Within r2SCAN on r2SCAN+rVV10 geometries, HfS2 (P-3m1) with As on 2.08% of the S sites (6.2×10²⁰ cm⁻³) (bulk layered crystal, periodic array of neutral dopants, at the undoped r2SCAN+rVV10 lattice, no spin-orbit coupling) (remark: not checked against measurements; the valence band edge is ill-defined) is found to have a computed mean energy of the second-lowest minority-spin As p level in the gap (above the valence band edge) of 0.63 eV, a computed bottom of the second-lowest minority-spin As p level in the gap (above the valence band edge) of 0.56 eV, a computed top of the second-lowest minority-spin As p level in the gap (above the valence band edge) of 0.69 eV, a filling of the second-lowest minority-spin As p level in the gap of 0.0 % and a share on As of the second-lowest minority-spin As p level in the gap of 33 %.